First-principles data

Formula  Space group  System  Theory  Calculated smallest direct gap [eV]
S2 Sr3 Te1  P-3m1  fixed Ba3S2Te cell  SOGGA11-X  4.249